DFT results

We ran r2SCAN on K2Ti(OH)6 [R-3, No. 148] and found that its magnetization M is 0.0 Bohr magnetons per atom.
When α-ThSi2-type lanthanum digermanide is calculated with the RPA on the bulk modulus (on r2SCAN's orbitals), the random phase approximation (RPA) bulk modulus B is 75.9 GPa.
We ran HSE06 on La3Al5O12 garnet and found that its theoretical bandgap energy is 5.2 eV.
We ran HSE06 on Gd3RuO7 [Cmc21] and found that its formation enthalpy is -2.8 eV/atom.
We ran PBEsol on SrIr4B4 [P42/n, No. 86] and found that its volume is 13 Å³/atom.
When Ba3Fe2O6 [Cmce, No. 64] is calculated with r2SCAN+U, the calculated density is 5.27 g/cm3 and the E_compound − E_competing phases is 74 meV/atom.
When Ca2YBiO6 [R3, No. 146] is calculated with AFQMC on the volume (with the RPA's size correction), the bulk modulus K calculated with AFQMC is 126.5 GPa, the volume from auxiliary-field quantum Monte Carlo is 14.17 Å³/atom and the volume correction ΔV/V from AFQMC is -0.6 %.
When beta-lithium beryllium silicate is calculated with r2SCAN, the formation enthalpy is -2.8 eV/atom.
We ran G0W0 with the Bethe-Salpeter equation (from r2SCAN) on Al4SnO8 [C2/m, No. 12] and found that its theoretical E_g^opt (G0W0+BSE) is 5.96 eV, its lowest direct excitonic transition energy from G₀W₀ and the Bethe–Salpeter equation is 6.04 eV and its theoretical excitonic binding energy entering the optical bandgap is 0.75 eV.
When iron(II) oxide [P-1, No. 2] is calculated with r2SCAN+U, the bulk elastic modulus is 173 GPa. When FeO (wustite, Fm-3m) is measured, the bulk modulus is 152.3 GPa.
When digallium pentatelluride [I4/m, No. 87] is calculated with r2SCAN+rVV10, the volume is 31 Å³/atom.
When La3MnFeSe7 [P63] is calculated with r2SCAN, the formation enthalpy is -1.7 eV/atom.